| compound | space group | system | functional | remark | result |
|---|---|---|---|---|---|
| HfZrNbTe6 | - | Br substituting for Te (next to 1 Hf and 2 Zr) in a sheet, 1 in 18 | PBEsol | - | a 3.776 angstrom; cell length b 19.60 angstrom; thickness t measured between outermost atomic centres 3.711 angstrom; average distance from the dopant site to its 3 nearest neighbors 2.773 angstrom; relative change in area per atom -0.423 % |
| GaAlO3 | R32, no. 155 | neutral Al vacancy defect (Vac(Al)), calculated in a cell of 40 atoms | r²SCAN+D4 | - | total spin moment ms of the cell 3 μ_B; largest atomic spin magnetic moment 0.527 μ_B |
| (101) L10 PtPd surface | - | thickness t = 13.5 Å | PBEsol | - | average nearest-neighbor distance 2.733 angstrom; extent of the slab's atomic coordinates along the surface normal 11.34 angstrom; minimum interatomic distance 2.713 angstrom |
| orthorhombic PtSi | Pnma | Ge substituting for Si, 12.5% Ge | PBE | - | DOS within ~0.4 eV of EF 0.259 states/eV per atom |
| SnBiSbSe4 | - | two-dimensional structure | PBEsol | doubtful | electron affinity (EA) 5.0 eV |
| (010) ordered Hg0.4Zn0.6S0.8Se0.2 surface | Imm2, no. 44 | thickness t = 5.9 Å | SCAN | - | valence band maximum below the vacuum level 5.5 eV |
| (11-20) In2GaAs3 surface | P3m1, no. 156 | thickness t = 6.3 Å | PBE+D3(BJ) | doubtful: it includes the strain energy of another functional's geometry | surface energy σ 0.7 J/m2 |
| NiSi2 | I4/mcm | - | r²SCAN | - | calculated electronic band gap 0.0 eV |
| Ga2NP | P3m1, no. 156 | neutral Ga vacancy defect (Vac(Ga)) (next to 1 N), calculated in a cell of 36 atoms | PBE | - | DOS within ~0.4 eV of EF 0.124 states/eV per atom |
| 1T-HfS2 | P-3m1, no. 164 | two-dimensional structure, number of layers: 2 | optB86b-vdW | - | electron affinity (EA) 5.3 eV |
| (010) Cd2SnO4 surface | Pbam, no. 55 | thickness t = 15.2 Å | HSE06@PBE | - | electron affinity (EA) 5.4 eV |
| HfSTe | P3m1 | - | PBE+D3(BJ) | - | DOS within ~0.4 eV of EF 0.214 states/eV per atom |